{"compound": "Ca₂O₄Pt", "space_group": "Pbam", "system": "temperature: 300", "method": "Boltzmann equation in the hybrid HSE06", "average lattice thermal conductivity at 300 K from the Boltzmann transport equation (HSE06) [W m⁻¹ K⁻¹]": 16.10, "phonon thermal conductivity κph at 300 K in the direction of poorest heat conduction, calculated with HSE06 [W m⁻¹ K⁻¹]": 7.34, "lattice thermal conductivity anisotropy κ_max/κ_min at 300 K (HSE06)": 4.1, "mean relative phonon linewidth at 300 K (HSE06) [%]": 1.2, "fractional contribution of the wave-like channel to κph at T = 300 K (BTE, HSE06 force constants) [%]": 1.99}
{"compound": "(112̄4) BeCaSi surface", "space_group": "P6₃/mmc", "method": "r2SCAN", "work function Φ [eV]": 3.67}
{"compound": "MgMnO3", "space_group": "Pnma", "method": "derived from harmonic phonons (r2SCAN+U, with PBEsol+U's Born charges)", "r2SCAN+U lattice heat capacity per unit volume at 298 K in the harmonic approximation [MJ/(m³·K)]": 3.28}
{"compound": "Gd₉NbO₂₈Ti₆", "space_group": "R3̄m", "method": "r2SCAN", "crystallographic density Dx [g cm⁻³]": 6.81, "E_hull (compound itself excluded from the hull) [meV/atom]": 33, "atomization energy per atom [eV per atom]": 6.97}
{"compound": "B₆K₃Nb₂O₁₈Ta", "space_group": "Pmn2₁", "method": "HSE06, on the structure from r2SCAN", "HSE06 electronic dielectric constant": 2.97}
{"compound": "KSeTl", "space_group": "Pbcm", "method": "DD-r2SCANH with spin-orbit coupling", "computed E_gap [eV]": 1.48}
{"compound": "Ba₂Cu₃O₅", "space_group": "Cmmm", "method": "r2SCAN+U with the gap of HSE06, with independent particles", "film extinction coefficient at 193 nm": 0.58, "film RI at 193 nm": 1.78}
{"compound": "Ag₅Mg₅Sb", "space_group": "P3m1", "method": "r2SCAN+rVV10", "crystallographic density Dx [g cm⁻³]": 6.13, "E_hull (compound itself excluded from the hull) [meV/atom]": 67, "atomization energy per atom [eV per atom]": 2.70, "D(EF) [per eV per atom]": 0.21}